First-principles data

At the r²SCAN+U level, SrCoF4 (Ama2) shows a Néel temperature T_N of 54 K, a T_MFA of 136 K, a Curie–Weiss temperature of -142 K, a width of the magnon spectrum of 23 meV and a maximum magnon velocity v_max of 9.6 km/s.
At the r2SCAN meta-GGA level, La2Zn3InGa4 (P-4m2) shows a 450 nm reflectance of 59 %, a 550 nm reflectance of 58 %, a 633 nm reflectance of 58 % and a 650 nm reflectance of 57 %.
At the r2SCAN meta-GGA level, Na2RaSi2O6 (P2_1) shows an energy above the convex hull of 5 meV/atom, a cohesive energy of 5.56 eV per atom, a density of 4.40 g/cm3 and a SOC-corrected formation energy of -2.829 eV per atom.
At the r2SCAN meta-GGA level, the Mössbauer signal from 237Np nuclei in NpPu2F11 (Ibam) shows a Np isomer shift δ (vs. NpAl2) of -3 mm/s.
At the r²SCAN+rVV10 level, AuIrTe2 (R-3m) shows a m_e* (∥ ab) of 0.35 m0 and an electron effective mass along c of 0.22 m0.
According to HSE06 hybrid DFT, NiMn(PO4)2 (R3) has a magnitude of the largest Mn magnetic moment within atomic spheres of 2.58 μB and a magnitude of the largest Ni magnetic moment within atomic spheres of 1.77 μB.
At the r2SCAN meta-GGA level, RuZnSn4 (I4/mcm) shows a Ru 4d electron count per atom (filled states) of 7.6, a centroid of the occupied Ru 4d PDOS (E_F = 0) of -2.92 eV, a Zn 3d electron count per atom (filled states) of 10, a centroid of the occupied Zn 3d PDOS (E_F = 0) of -8.21 eV, a Sn 5s electron count per atom (filled states) of 1.5 and a centroid of the occupied Sn 5s PDOS (E_F = 0) of -7.81 eV.
At the r2SCAN meta-GGA level, La3In2Ge (P-3m1) shows an E_f of -0.68 eV per atom.
At the HSE06 hybrid DFT level, Ag5SbS6 (C2/m) shows a computed band gap with SOC of 0.00 eV.
According to r²SCAN+rVV10, SnN2Se2 (C2/m) has a ⟨q_Bader⟩(Sn) of 1.39 e, a ⟨q_Bader⟩(N) of -0.01 e and a ⟨q_Bader⟩(Se) of -0.68 e.
According to r2SCAN meta-GGA, Sr2Pt6BAs (I4mm) has an electric field gradient V_zz at Sr of -1.13 ×10²¹ V/m², a Sr quadrupolar asymmetry parameter η_Q of 0.10, a magnitude of C_Q(Sr) of 8.30 MHz, a position of the highest-frequency peak in the strontium NQR spectrum of 1.38 MHz, an electric field gradient V_zz at B of -0.84 ×10²¹ V/m² and a B quadrupolar asymmetry parameter η_Q of 0.00.
At the r2SCAN meta-GGA level, Rh4IrCu (C2/m) shows a ⟨q_Bader⟩(Rh) of -0.01 e, a ⟨q_Bader⟩(Ir) of -0.22 e and a ⟨q_Bader⟩(Cu) of 0.27 e.
At the r²SCAN+rVV10 level, Na3Pb2PaTe6 (C2/m) shows a Pb 6s electron count per atom (filled states) of 2.0, a centroid of the occupied Pb 6s PDOS (E_VBM = 0) of -7.08 eV, a Pb 6p electron count per atom (filled states) of 1.8, a Pa 6d electron count per atom (filled states) of 2.8, a Pa 5f electron count per atom (filled states) of 1.7 and a centroid of the occupied Pa 5f PDOS (E_VBM = 0) of -0.89 eV.
At the r²SCAN+rVV10 level, Na2MnTe2 (Ibam) shows an electric field gradient V_zz at Na of -0.32 ×10²¹ V/m², a Na quadrupolar asymmetry parameter η_Q of 0.12, a magnitude of C_Q(Na) of 0.815 MHz, a position of the highest-frequency peak in the sodium NQR spectrum of 0.408 MHz, an electric field gradient V_zz at Mn of 0.77 ×10²¹ V/m² and a Mn quadrupolar asymmetry parameter η_Q of 0.58.
According to r2SCAN meta-GGA, Cs4CaZn3F12 (R-3m) has an elastic stiffness C11 of 80.5 GPa, an elastic stiffness C12 of 32.7 GPa, an elastic stiffness C13 of 34.1 GPa, an elastic stiffness C33 of 97.6 GPa, an elastic stiffness C44 of 20.9 GPa and an elastic stiffness C14 of -0.3 GPa.
According to r2SCAN meta-GGA, V3MoRu2 (P4/mmm) has a plasma energy ħω_p of 4.16 eV, an rms band velocity at the Fermi level of 3.54 ×10⁵ m/s, a ρλ of 11.5 ×10⁻¹⁶ Ω m², a lowest plasma frequency ω_p of 3.58 eV, a maximum plasma energy ħω_p of 4.42 eV and a resistivity–mean free path product along the best axis of 10.1 ×10⁻¹⁶ Ω m².
At the r²SCAN shifted to the HSE06 gap level, NaSr3Be3(BO3)3F4 (R3m) shows a static refractive index n(0) of 1.56, an electronic dielectric constant of 2.45, an index of refraction at 589 nm of 1.57, a long-wavelength birefringence of 0.040, a double refraction for 589 nm light of 0.042 and an Abbe value of 81.
According to r²SCAN+rVV10, C14H28MnN2O12S2 (P-1) has a N 2p electron count per atom (filled states) of 3.8, a centroid of the occupied N 2p PDOS (E_VBM = 0) of -8.44 eV, a H 1s electron count per atom (filled states) of 0.5, a centroid of the occupied H 1s PDOS (E_VBM = 0) of -7.17 eV, a Mn 3d electron count per atom (filled states) of 5.2 and a centroid of the occupied Mn 3d PDOS (E_VBM = 0) of -1.55 eV.
At the r2SCAN meta-GGA level, Ag14InBi (P4/mmm) shows a shortest Ag–Ag bond length of 2.86 Å, a shortest Ag–In bond length of 2.98 Å and a shortest Ag–Bi bond length of 3.00 Å.
According to r2SCAN meta-GGA, Ca2RuIrO6 (C2/m) has an electron effective mass along c of 0.97 m0 and an electron effective mass along the b axis of 1.5 m0.
At the r2SCAN meta-GGA level, Zr3Nb2Ir3 (P6_3/mcm) shows an electric field gradient V_zz at Zr of -3.28 ×10²¹ V/m², a Zr quadrupolar asymmetry parameter η_Q of 0.69, a magnitude of C_Q(Zr) of 14.0 MHz, a position of the highest-frequency peak in the zirconium NQR spectrum of 3.89 MHz, an electric field gradient V_zz at Nb of 6.43 ×10²¹ V/m² and a Nb quadrupolar asymmetry parameter η_Q of 0.00.
According to r²SCAN+U shifted to the HSE06 gap, Ba2CrAmO6 (Fm-3m) has a static refractive index n(0) of 2.27, an electronic dielectric constant of 5.14, an index of refraction at 589 nm of 2.40, an absorption threshold for vertical transitions at α = 1 μm⁻¹ of 2.56 eV, a computed E_onset − E_g of 0.57 eV and an absorption threshold for vertical transitions at α = 10 μm⁻¹ of 2.97 eV.
According to r²SCAN+U, LiFeSiO4 (Pc) has an energy above the convex hull of 82 meV/atom and a density of 3.10 g/cm3.
According to r2SCAN meta-GGA, WIrPt (Imm2) (remark: metallic, and in good metals electrons carry most of the heat) has a ratio of bulk to shear moduli (K/G) of 1.96, a speed of sound (longitudinal) of 5.14 km/s, a sound velocity v_T (shear mode) of 2.84 km/s, a Debye velocity of 3.16 km/s, a Debye characteristic temperature of 382 K and a minimum lattice contribution to the thermal conductivity of 0.99 W/mK.
At the r2SCAN meta-GGA level, Mg5Pt2 (Ibam) shows an E_f of -0.66 eV per atom.
At the r2SCAN meta-GGA level, 1:2 ordered perovskite barium calcium tantalate shows an energy offset between the first and second valence bands of 0.00 eV.
At the r²SCAN + SOC level, ZnTa2O6 (P42/mnm) shows a SOC-induced valence-band spin splitting of 0.00 meV, a valence-band spin-splitting constant of 0.00 eV Å, a spin-orbit-induced spin splitting in the conduction band of 0.00 meV and a k-linear conduction-band spin-splitting coefficient of 0.00 eV Å.
According to r2SCAN meta-GGA, Fr2LiTlF6 (Fm-3m) has a volume of 17.7 A^3/atom.
At the r2SCAN meta-GGA level, Hf2TiNi2Pt2As4 (Pm) shows an E_f of -0.82 eV per atom.
At the r²SCAN+rVV10 level, Tl3NbSe2S2 (Fmm2) shows an electric field gradient V_zz at S of -2.80 ×10²¹ V/m², a S quadrupolar asymmetry parameter η_Q of 0.33, a magnitude of C_Q(S) of 4.70 MHz and a position of the highest-frequency peak in the sulfur NQR spectrum of 2.39 MHz.
At the r2SCAN meta-GGA level, Ni4Ge3Te (Pmm2) shows an electric field gradient V_zz at Te of -3.07 ×10²¹ V/m² and a Te quadrupolar asymmetry parameter η_Q of 0.06.
At the r²SCAN+rVV10 level, Na3LaAc2S6 (C2/m) shows an electric field gradient V_zz at La of 4.83 ×10²¹ V/m², a La quadrupolar asymmetry parameter η_Q of 0.21, a magnitude of C_Q(La) of 24.1 MHz, a position of the highest-frequency peak in the lanthanum NQR spectrum of 5.13 MHz, an electric field gradient V_zz at Ac of 11.4 ×10²¹ V/m² and an Ac quadrupolar asymmetry parameter η_Q of 0.21.